r2SCAN with HSE06 band edges gives a Cl_O center in B-Ta2O5 (site 4e at 0 0.1 0.25) (remark: further charges may be stable) a zero phonon line (hole capture at charge 0) of 4.28 eV, a relaxation energy (hole capture at charge 0) of 0.62 eV, a mean phonon energy (hole capture at charge 0) of 77 meV, a lower bound on the Huang Rhys factor (hole capture at charge 0) of 8.0, a classical barrier to nonradiative capture (hole capture at charge 0) of 5.46 eV and an emission peak if radiative (hole capture at charge 0) of 3.66 eV.
r2SCAN with HSE06 band edges gives a Cl_O center in Au2 O3 (Fdd2) (site 8a at 0 0 0.06) a zero phonon line (hole capture at charge 0) of 1.67 eV, a relaxation energy (hole capture at charge 0) of 0.12 eV, a mean phonon energy (hole capture at charge 0) of 47 meV, a lower bound on the Huang Rhys factor (hole capture at charge 0) of 2.4, a classical barrier to nonradiative capture (hole capture at charge 0) of 5.22 eV and an emission peak if radiative (hole capture at charge 0) of 1.56 eV.
r2SCAN with HSE06 band edges gives a Pm_Sn center in O20 Sn9 Ti1 (C2/m) (site 4i at 0.2 0 0.2) (remark: further charges may be stable) a zero phonon line (electron capture at charge 0) of 2.43 eV, a relaxation energy (electron capture at charge 0) of 1.03 eV, a mean phonon energy (electron capture at charge 0) of 49 meV, a lower bound on the Huang Rhys factor (electron capture at charge 0) of 21.0, a classical barrier to nonradiative capture (electron capture at charge 0) of 0.47 eV and an emission peak if radiative (electron capture at charge 0) of 1.40 eV.
r2SCAN with HSE06 band edges predicts that S vacancy in LaGaOS2 (Pbcm) (site 4d at 0.34 0.51 0.25) (remark: further charges may be stable) has a zero phonon line (electron capture at charge +1) of 1.63 eV, a relaxation energy (electron capture at charge +1) of 0.87 eV, a mean phonon energy (electron capture at charge +1) of 28 meV, a lower bound on the Huang Rhys factor (electron capture at charge +1) of 31.5, a classical barrier to nonradiative capture (electron capture at charge +1) of 0.17 eV and an emission peak if radiative (electron capture at charge +1) of 0.76 eV.